Computed values

- CuYS2 in I-42d, no. 122: DFT-PBE lowest optical phonon at the zone centre (negative if imaginary) 50.01 cm⁻¹
- In3Li5O4 in C2/m, no. 12: SevenNet-0 (machine-learned potential) lowest optical phonon at the zone centre (negative if imaginary) -175.2 cm⁻¹
- Nb2Mo2CAs3 in P3m1, no. 156: PET-MAD-S 1.6 (machine-learned potential) lowest optical phonon at the zone centre (negative if imaginary) 97.43 cm⁻¹
- Ti4VC2N3 in R3m, no. 160: PET-MAD-S 1.6 (machine-learned potential) lowest optical phonon at the zone centre (negative if imaginary) 120.9 cm⁻¹
- NaLiSO4 in P63: DFT-PBE lowest optical phonon at the zone centre (negative if imaginary) -88.08 cm⁻¹, mean electronic relative permittivity 2.187, long-wavelength refractive index (mean over directions) 1.479, birefringence (extraordinary less ordinary index) 0.001; vs expt.: NaLiSO4 (trigonal 3m, P31c): refractive index 1.49 (in the basal plane)
- SnHf5N8 in R-3m, no. 166: MACE-MPA-0 (machine-learned potential) lowest optical phonon at the zone centre (negative if imaginary) 26.95 cm⁻¹
- hexagonal-diamond Ge in P63/mmc, no. 194: PET-MAD-S 1.6 (machine-learned potential) lowest optical phonon at the zone centre (negative if imaginary) 60.47 cm⁻¹
- Sn3N4 in P31c, no. 159: PET-MAD-S 1.6 (machine-learned potential) lowest optical phonon at the zone centre (negative if imaginary) 66.47 cm⁻¹
- Ba2ZrTiO6 in Fm-3m, no. 225: DFT-PBEsol lowest optical phonon at the zone centre (negative if imaginary) 112.5 cm⁻¹, mean electronic relative permittivity 5.688, long-wavelength refractive index (mean over directions) 2.385, birefringence (extraordinary less ordinary index) 0.000
- RuCoAgAl in F-43m, no. 216: SevenNet-0 (machine-learned potential) lowest optical phonon at the zone centre (negative if imaginary) 82.22 cm⁻¹
- In2PAs in P-4m2: SevenNet-l3i5 (machine-learned potential) lowest optical phonon at the zone centre (negative if imaginary) 61.88 cm⁻¹
- cubic Ca3AsI3 in Pm-3m, no. 221: DFT-r2SCAN lowest optical phonon at the zone centre (negative if imaginary) 29.95 cm⁻¹
- In2PSb in R3m, no. 160: PET-OMat-S (machine-learned potential) lowest optical phonon at the zone centre (negative if imaginary) 37.55 cm⁻¹
- cotunnite HfO2 in Pnma, at 1.5 GPa: DFT-PBE lowest optical phonon at the zone centre (negative if imaginary) 79.52 cm⁻¹, mean electronic relative permittivity 5.655, long-wavelength refractive index (mean over directions) 2.378; vs expt.: HfO2 (phase not stated) at ambient pressure: electronic permittivity 4 (from refractive index squared), refractive index 2.08 (at 480 nm)
- ReO3-type WO3, -0.5% equibiaxial strain in (001): DFT-PBE lowest optical phonon at the zone centre (negative if imaginary) -292.3 cm⁻¹
- SrAu5 in P6/mmm, no. 191, +0.75% axial strain in the [0001] direction: PET-OMat-S (machine-learned potential) lowest optical phonon at the zone centre (negative if imaginary) 38.30 cm⁻¹
- TiSiC2 in R3m, no. 160: PET-OMat-S (machine-learned potential) lowest optical phonon at the zone centre (negative if imaginary) 152.1 cm⁻¹
- greenockite (CdS), +1.5% (0001) biaxial strain, out-of-plane dimension fixed: DFT-PBE lowest optical phonon at the zone centre (negative if imaginary) 45.32 cm⁻¹
- C, free-standing 2D crystal, biaxial in-plane strain ε = -2.4%: DFT (LDA) lowest optical phonon at the zone centre (negative if imaginary) 820.0 cm⁻¹
- TaTiWC3 in Imm2: MACE-MPA-0 (machine-learned potential) lowest optical phonon at the zone centre (negative if imaginary) 80.25 cm⁻¹
- GeS, free-standing 2D crystal, at the lattice parameters of GeSe: MACE-MPA-0 (machine-learned potential) (remark: doubtful: it relaxed to a cell whose proportions differ from the given one's by over 8%) lowest optical phonon at the zone centre (negative if imaginary) 77.52 cm⁻¹
- Sc7InN8 in Cmmm, no. 65: PET-OMAD-S (machine-learned potential) lowest optical phonon at the zone centre (negative if imaginary) 120.9 cm⁻¹
- In5ScN6 in Pmm2, on the lattice of In5AlN6: DFT-PBE lowest optical phonon at the zone centre (negative if imaginary) 56.08 cm⁻¹
- AuCuAl2 in P-3m1, no. 164: EAM (force field) lowest optical phonon at the zone centre (negative if imaginary) 100.3 cm⁻¹
- CdZnTe2 in P-3m1, no. 164: rev-vdW-DF2 lowest optical phonon at the zone centre (negative if imaginary) 13.07 cm⁻¹
- FeMnNi in I4mm, no. 107: PET-OMat-S (machine-learned potential) (remark: not the ground state) lowest optical phonon at the zone centre (negative if imaginary) 159.3 cm⁻¹
- ScInO3 in R-3c, no. 167: DFT-PBE lowest optical phonon at the zone centre (negative if imaginary) -143.2 cm⁻¹
- Zn2SeS in P63mc: DFT-PBEsol lowest optical phonon at the zone centre (negative if imaginary) 39.42 cm⁻¹, mean electronic relative permittivity 6.660, long-wavelength refractive index (mean over directions) 2.581
- fluorite-type NiSi2: RPBE lowest optical phonon at the zone centre (negative if imaginary) 301.4 cm⁻¹
- Sb2Te3 in R-3m, no. 166, +3% axial strain in the [11-20] direction: PET-OMat-S+D3(BJ) (machine-learned potential) lowest optical phonon at the zone centre (negative if imaginary) 50.98 cm⁻¹
- zinc-blende BP in F-43m, +0.75% biaxial strain in the (001) plane: r2SCAN+D3(BJ)-ATM lowest optical phonon at the zone centre (negative if imaginary) 815.4 cm⁻¹, mean electronic relative permittivity 8.746; vs expt.: unstrained BP (zincblende, F-43m): electronic permittivity 8.6
- WSSe, sheet, +1% biaxial strain in its plane: Stillinger-Weber (force field) lowest optical phonon at the zone centre (negative if imaginary) 201.0 cm⁻¹